Computed values

When Pb2ZrTiO6 (I4mm) is calculated with r2SCANh, the calculated band gap is 3.45 eV. We ran DFT-r2SCAN on ordered SnZnS1.5Se0.5 (P3m1, #156) (on the lattice of Hg2Zn2S3Se) and found that its calculated band gap is 0.00 eV. We ran vdW-DF-C09 on Cd3AsSb (Pm-3m, #221) and found that its calculated band gap is 0.00 eV. When ferroelectric LN (+1% uniaxial strain along [11-20]) is calculated with HSE06@PBE, the calculated band gap is 5.41 eV. As measured, unstrained LiNbO3 (trigonal, R3c) has a band gap of 4.0 eV. When CuIO3 (P6_3, #173) is calculated with DFT-PBEsol, the calculated band gap is 1.18 eV. We ran DFT-PBEsol on CoNiCu (P3m1, #156) (-2.4% uniaxial strain along [11-20]) and found that its calculated band gap is 0.00 eV. When 1T-hafnium(IV) selenide (-3% biaxial strain in the (0001) plane) is calculated with HSEsol (remark: doubtful: the step to a band edge, which was taken from another method's bands, may not hold here), the calculated band gap is 0.33 eV. In the lab, unstrained HfSe2 (P-3m1) shows a band gap of 1.1 eV. We ran DFT-r2SCAN on Ge3Hf3N8 (P-6, #174) (-3% biaxial strain in the (0001) plane) and found that its calculated band gap is 1.87 eV.